Computed values

## NaHg2O2Cl (space group #180)
DFT-r2SCAN results
size of the Hg NMR quadrupolar coupling C_Q: 596 MHz
highest Hg NQR frequency: 298 MHz

## potassium dihydrogen phosphate (KH2PO4) (space group #43)
DFT-r2SCAN results
rms displacement of K along the a axis at 298 K: 0.145 Å
u_rms(K) along b at 298 K: 0.144 Å
root-mean-square displacement of potassium along the c axis at 298 K: 0.123 Å
rms displacement of H along the a axis at 298 K: 0.157 Å
u_rms(H) along b at 298 K: 0.155 Å
root-mean-square displacement of hydrogen along the c axis at 298 K: 0.168 Å

## FePd2Au (space group #123), 197Au Mössbauer effect
DFT-r2SCAN results
Au quadrupole splitting: -1.00 mm/s
main component V_zz of the EFG tensor at Au: -9.35 ×10²¹ V/m²
EFG asymmetry parameter η at the Au site: 0.17

## EuCuGa3 (space group #107)
r²SCAN+U results
average on-site plus induced spin moment μ_s per Eu: 7.09 μB

## TiCrIr2B2 (space group #189)
DFT-r2SCAN results
main component V_zz of the EFG tensor at Ir: 15.2 ×10²¹ V/m²
EFG asymmetry parameter η at the Ir site: 0.75
size of the Ir NMR quadrupolar coupling C_Q: 300 MHz
highest Ir NQR frequency: 163 MHz

## ZrMnGe (space group Pnma)
r²SCAN+SOC results
orbital moment per Mn atom (M ∥ a): 0.014 μB
Zr orbital moment for magnetization along the c axis: -0.008 μB
Mn orbital moment for magnetization along the c axis: 0.010 μB

## Ba5RhP (space group #11)
r²SCAN+rVV10 results
main component V_zz of the EFG tensor at Rh: 4.55 ×10²¹ V/m²
EFG asymmetry parameter η at the Rh site: 0.81
main component V_zz of the EFG tensor at P: -1.25 ×10²¹ V/m²
EFG asymmetry parameter η at the P site: 0.45

## KPtPaS3 (space group Cmcm)
r²SCAN shifted to the HSE06 gap results
absorption coefficient at 589 nm from direct transitions: 8.9 per μm

## AgVAsO6 (space group #15)
r²SCAN shifted to the HSE06 gap results
absorption coefficient at 589 nm from direct transitions: 26 per μm

## Np3S5 (space group Pnma)
DFT-r2SCAN results
average partial charge on neptunium by Bader partitioning: 1.95 e
average partial charge on sulfur by Bader partitioning: -1.17 e

## C12H21N2NaS (space group P-1), electrons
r²SCAN+SOC results
remark: The electrons are so heavy that they may hop rather than move in bands, which the calculation assumes
maximum PF/τ at 900 K: 1.3 ×10¹⁰ W/(m K² s)

## Mg2AsN3 (space group Cmc21), V on Mg's site, in equilibrium with the phases into which the crystal would decompose
r²SCAN with HSE06 band edges results
formation energy (charge +3, Fermi level at VBM): -1.34 eV
formation energy (charge +2, Fermi level at VBM): -0.96 eV
formation energy (charge +1, Fermi level at VBM): 0.42 eV